* gaseous NiHCl2I: ωB97M-V//ωB97X-D3(BJ) (remark: spin-contaminated; a species has a lower, rearranged form) ground-state spin multiplicity 1
* a-SiO₂/a-InGaZnO₄ stack (model 2), O atom (bonded to 1 C at 1.24 Å and 1 Zn at 1.97 Å with an angle of 144°; bonded to the added C; 4.6 Å into the amorphous InGaZnO4 from the interface) at C on O's site with added F (charge +5; 4.4 Å into the amorphous InGaZnO4 from the interface) in a stack: hybrid DFT (HSE06) (remark: one small model of the interface; includes a wider rearrangement of the stack; an unsure alignment; atoms move off their sites) intrinsic-atomic-orbital (IAO) charge of O (ground state) -0.59 e
* gaseous Rh(CH3CH2O)(CO)4: ωB97X-D3(BJ) dipole moment 2.27 D
* fragmentation of surface-bound Mo(NH₃)P(PF₃)₃ into surface-bound Mo(NH₃)P(PF₃)₂ and PF₃ on the (001) face of beta-Mo₂N terminated by molybdenum and nitrogen: rev-vdW-DF2 (remark: this method puts whole depositions too far uphill) reaction energy (each species adsorbed separately) -0.97 eV
* ferroelectric lithium tantalate, interstitial platinum atom: DD-RSH-CAM (remark: a lower state may be missing; a further charge may be stable; the carriers may be the host's own; a charge may not be stable; the guest may have taken a host atom's site; this method missed its lab check) highest stable charge 6 e
* surface-fluorinated bixbyite Y₂O₃(111) (F coverage: 3.1 atoms/nm²), reaction Y* + 3 F* + 3 Si(CH3)3(OCH3)(g) → Y vacancy + Y(OCH3)3(g) + 3 SiF(CH3)3(g) at a top Y atom (originally bonded to 3 O and 3 F), surface unit cell of 1.94 nm²: RPBE//r²SCAN+rVV10 (remark: r2SCAN+rVV10 missed its lab check on which materials etch) overall reaction energy per atom removed 6.11 eV
* zinc-blende ZnSe (space group F-43m), Li on Zn's site next to a vacancy of Se, charge +1, C3v symmetry, local vibrational mode: the only one, 2-fold degenerate: HSE06 at r²SCAN's lattice (remark: the structure may be metastable in r2SCAN) harmonic wavenumber (64-site cell, one k-point) 423 cm-1
* wurtzite GaN (space group P63mc), Li on Ga's site next to P on N's site, charge +1, spin 1/2, about C1 symmetry, nucleus: Ga with 3 N at 1.88 to 1.90 Å, 2.94 Å from the atom with the most spin: hybrid DFT (HSE06) (remark: this charge is never the stable one; the isotropic part lacks core polarization) principal ⁶⁹Ga hyperfine value (smallest in size) 8.10 MHz, principal ⁶⁹Ga hyperfine value (middle in size) -13.2 MHz, principal ⁶⁹Ga hyperfine value (largest in size) -13.3 MHz
* non-crystalline In-Zn oxide of metal composition In:Zn = 5:1, O atom (bonded to 4 In; 3.32 Å from the defect) at an O vacancy holding one H (charge -1; as H on metal; the missing O was bonded to 3 In; nearest metals In at 1.7 Å, In at 2.0 Å, In at 2.3 Å, In at 2.9 Å and Zn at 3.4 Å): HSE06 on r²SCAN geometries (remark: such values missed their lab check; a learned potential made the glass; the structure isn't a minimum in HSE06; it may ionize in a larger cell; metals trap two of the electrons, and in HSE06 such forms are almost never as stable as charge +1) quadrupole coupling C_Q of ¹⁷O 2.92 MHz
* monoclinic zirconia, complex formed by lanthanum replacing zirconium and niobium replacing zirconium, charge -1, spin 1/2, about C1 symmetry, nucleus: Nb with 7 O at 1.98 to 2.29 Å, part of the defect and with the most spin: hybrid DFT (HSE06) (remark: transition-metal guests' couplings missed their lab check; the orbital term is left out, and may be large) axial ⁹³Nb hyperfine coupling b (A∥ = a + 2b) -97.6 MHz
* corundum (alumina), calcium replacing aluminum, charge +1, spin 1, about C1 symmetry, nucleus: O with 3 Al at 1.87 to 1.96 Å, 1 O at 2.13 Å and 1 Ca at 2.16 Å, 2.13 Å from the atom with the most spin: r²SCAN on HSE06 geometries quadrupole coupling eQVzz/h of ¹⁷O -6.50 MHz, net spin on the atom (in its Voronoi cell) 0.433 electrons
* aqueous equilibrium [Ag(S2O3)(H2O)]⁻ + S2O3²⁻ ⇌ [Ag(S2O3)2]³⁻ + H2O, ligand, in any protonation state: thiosulfate: PBE0-D3(BJ)/SMD//B3LYP-D4 with 12 explicit outer waters (remark: the same calculation in ωB97M-V/SMD missed its lab check; the method's mean absolute error on like measurements is 3.3 log units) log10 of the binding constant at 25 °C 10.6
* interstitial H near the interface of pseudomorphic Si on Si0.75Ge0.25(001), 4.1 Å into the Si from interface 1, bonded to 2 Si at charge +1, bonded to 1 Si at charge -1: hybrid DFT (HSE06) (remark: one site in one model; a metastable level; this method missed its lab check) vertical level above valence band of Si0.75Ge0.25 (charge 0 to +1) 0.64 eV, relaxation energy after the vertical transition (charge 0 to +1) 0.05 eV, mass-weighted displacement ΔQ between the charge states (+1/0) 0.8 amu^½ Å
* 2Si+1Ga-backed N dangling-bond trap near Si₃N₄ on polar-face Al₀.₂₅Ga₀.₇₅N, 1.3 Å inside a-Si₃N₄, from interface 1, the metal face (0001) of Al₀.₂₅Ga₀.₇₅N against Si₃N₄: DFT (r2SCAN) (remark: one site in one model; the glass itself may hold the carrier; the carrier is trapped on other atoms nearby; the same calculation in HSE06 missed its lab check) transition level above valence band of Al0.25Ga0.75N (0/-1) 0.81 eV
* GaAlAs₂ (P-4m2) with a substitutional Si concentration of 6.8×10²⁰/cm³ (6.25% of Ga lattice sites), chemically ordered alloy, periodic neutral impurities, r2SCAN lattice of the undoped host, spin-orbit coupling neglected: LAK on r²SCAN geometries (remark: the same calculation in HSE06 missed its lab check) rise of the absorption edge (undoped host with as many electrons in rigid bands) 0.254 eV, optical effective mass (undoped host with as many electrons in rigid bands) 0.354 m_e, unscreened plasma energy (undoped host with as many electrons in rigid bands) 1.63 eV
* Ga on As's site near the interface of pseudomorphic In0.5Ga0.5As on InP(001), 9.6 Å into the In0.5Ga0.5As from interface 2, at a site bonded to 2 Ga + 2 In: TASK (remark: one site in one model; the same calculation in HSE06 missed its lab check) effective correlation energy U (charge -1) 0.40 eV